Computed values

Formula; Functional; d_min(Ir-O), centre to ligand [Å]; Longest Ir-O bond length from the central atom to a ligand [Å]; q(Ir) from IAO population analysis, central atom [e]; Bader charge on the central Ir [e]
gaseous IrO3; PBE0-D3(BJ); 1.675; 1.708; 1.61; 1.89